DFT results

At the r2SCAN+rVV10 level, EtI adsorbed on α-cristobalite SiO2(101) with 2.4 OSiMe3 and 2.4 OH per nm² (coverage 0.61 per nm², intact) (remark: one of several forms of this termination) shows a nearest nonbonded approach of adsorbate I to surface H of 3.12 Å, a largest change in d(I–C) from the free to the adsorbed molecule of 0.009 Å, a largest change in d(C–H) from the free to the adsorbed molecule of 0.005 Å and a maximum adsorption-induced C–C bond length change of -0.002 Å.